First-principles data

With TASK, we obtain for an O vacancy with added F near the interface of SiO2 on relaxed Si0.25Ge0.75(001) (0.0 Å into the amorphous SiO2 from interface 1) (remark: one site in one model; its depth differs with its charge; the same calculation in HSE06 missed its lab check) a transition level above valence band of Si0.25Ge0.75 (0/-1) of 0.40 eV.